First-principles data

## triclinic PrZr₆Sb₇O₂₄ in #1
r2SCAN meta-GGA results
E_f: -2.56 eV atom⁻¹

## monoclinic Cs₁₆Hg₇ZnI₈Br₂₄ in #8
HSEsol results
E_f: -1.37 eV atom⁻¹

## monoclinic Ni₂Te₄Br in #12
r2SCAN+rVV10 results
E_f: -0.18 eV atom⁻¹

## orthorhombic KZnScTe₃ in #63
r2SCAN+rVV10 results
E_f: -1.16 eV atom⁻¹

## orthorhombic La₂FeSn₄ in #38
r2SCAN meta-GGA results
E_f: -0.57 eV atom⁻¹

## rhombohedral Sr₆La₂Al₅Ta₃O₂₄ in #166
r2SCAN meta-GGA results
E_f: -3.42 eV atom⁻¹

## hexagonal La₅Si₃ in #193
r2SCAN+rVV10 results
E_f: -0.65 eV atom⁻¹

## tetragonal K₄TeO₅ in #136
HSE06 hybrid DFT results
E_f: -1.43 eV atom⁻¹

## SrNb2O4 in Pmmn, no spin
r2SCAN meta-GGA results
E_f: -2.89 eV atom⁻¹

## monoclinic YAgTe₂ in #12
r2SCAN+rVV10 results
E_f: -1.07 eV atom⁻¹

## tetragonal ZrGa₃ in #139
r2SCAN meta-GGA results
E_f: -0.51 eV atom⁻¹

## tetragonal hafnium silicon telluride in #129
r2SCAN+rVV10 results
E_f: -0.81 eV atom⁻¹